DFT results

r2SCAN+U gives NaMo<sub>2</sub>O<sub>6</sub> (space group P4/n, tetragonal) an enthalpy of formation of -1.99 eV/atom.
r2SCAN gives Cu2MgSiSe2S2 (space group C2) an enthalpy of formation of -0.74 eV/atom.
rev-vdW-DF2 predicts that CaZnOSe (space group R3m, rhombohedral) has an enthalpy of formation of -1.89 eV/atom.
r2SCAN gives LaIr<sub>2</sub>B<sub>2</sub> (space group Fddd, orthorhombic) an enthalpy of formation of -0.85 eV/atom.
r2SCAN+rVV10 predicts that In<sub>2</sub>Sn<sub>2</sub>Te<sub>3</sub> (space group R-3m, rhombohedral) has an enthalpy of formation of -0.24 eV/atom.
r2SCAN predicts that GeSi3O8 (space group P3221) has an enthalpy of formation of -2.70 eV/atom.
r2SCAN+U predicts that Tl<sub>4</sub>TiSnO<sub>6</sub> (space group P2<sub>1</sub>/m, monoclinic) has an enthalpy of formation of -1.65 eV/atom.
r2SCAN gives ScGa<sub>2</sub> (space group Imma, orthorhombic) an enthalpy of formation of -0.62 eV/atom.
r2SCAN gives Au<sub>4</sub>Cd<sub>3</sub>Zn (space group Pmma, orthorhombic) an enthalpy of formation of -0.21 eV/atom.
r2SCAN predicts that Cu<sub>4</sub>NbPSe<sub>3</sub> (space group R3m, rhombohedral) has an enthalpy of formation of -0.41 eV/atom.
r2SCAN predicts that Rb4Pt3S5 (space group R3c) has an enthalpy of formation of -0.96 eV/atom.
r2SCAN gives NiRhBe<sub>6</sub> (space group Fm-3m, cubic) an enthalpy of formation of -0.32 eV/atom.